In$_2$GaB$_3$N$_6$ (space group P$\bar{6}$) was studied in MACE-MPA-0 (machine-learned potential) (remark: doubtful: it includes the strain energy of another functional's geometry), where its mixing enthalpy with respect to P63/mcm InB$_2$N$_3$ and P63/mcm InGa$_2$N$_3$ equals 97.15 meV per atom.